Simulation summary

orthorhombic VPd₅ (100) (Cmmm), 7.7 Å film; DFT (r2SCAN); magnetic moment 0.3 μB/atom
monoclinic HfGe₃Si₂N₈ (C2/m), Ge(Si)× center, 28-atom cell, from the pure elements; hybrid DFT (HSE06) (remark: doubtful: it includes the strain energy of another functional's geometry); defect formation enthalpy ΔH_f 2.3 eV
orthorhombic NiZn₆ (Cmcm), V(Zn)× center (next to 2 Ni and 7 Zn), 28-atom cell; r²SCAN+rVV10; D(E) averaged from about 0.4 eV below to about 0.4 eV above E_F 0.298 states/eV per atom
tetragonal CrAg₈ (I4/mmm); DFT (r2SCAN); theoretical band gap 0.0 eV
monoclinic LaTaO₄ (P2₁/c), K(La) center, 1 in 4; hybrid DFT (HSE06) (remark: doubtful: a hybrid seldom loses a moment, so this one has probably kept a false state from its start); theoretical largest energy gap near the Fermi level 2.427 eV; theoretical electronic gap between occupied and empty levels 2.427 eV; total spin moment per cell 0.000 μB; maximum atom-resolved spin moment 0.693 μB
Ga7AlSb8 (Pmm2), neutral Al-on-Ga antisite (site 2 of 5), 32-atom cell, from the pure elements; DFT (r2SCAN); defect formation enthalpy ΔH_f -0.1 eV
monoclinic SrAuBiSe₃ (P2₁/m), V(Bi)× center, 24-atom cell, from the pure elements; DFT-PBEsol; defect formation enthalpy ΔH_f 2.5 eV
trigonal Zr₂Sn₃S₅Se₅ (P3m1), Cl(S) center (site 3 of 5), 1 in 15; PBE0-1/3; theoretical electronic gap between occupied and empty levels 0.000 eV
hexagonal ScOsGe (101̄0) (P6̄2m), 18.0 Å film; r²SCAN+SOC (remark: doubtful: it includes the strain energy of another functional's geometry); E_surf 2.2 J/m^2
orthorhombic Zr₂SSe₃ (Pmn2₁), atomically thin sheet, 2 layers; mBEEF; theoretical band gap 0.9 eV
trigonal Zr₂SnS₆ (P3̄m1), Sn(S)× center (site 2 of 3), 36-atom cell, from the pure elements; r²SCAN+D3(BJ); defect formation enthalpy ΔH_f 2.2 eV
hexagonal CsCaAt₃ (P6₃/mmc), Rb(Cs) center, 1 in 6; DFT (r2SCAN) (remark: doubtful: a reported test of magnetic order or of stability may not show what is said of it); substitution energy 0.3 eV
orthorhombic Cd₄HgS₅ (100) (Imm2), 8.3 Å film; DFT-PBEsol; electron affinity 4.5 eV
orthorhombic Co₂PtNi₃ (010) (Amm2), 3.9 Å film; DFT-PBEsol; magnetic moment 1.1 μB/atom
Rb2PdO2 (Cmc21); SevenNet-0 (machine-learned potential); V/N 20 Å³ per atom
monoclinic In₂Te (110) (C2/m), 12.4 Å film; optB88-vdW; work function Φ 4.3 eV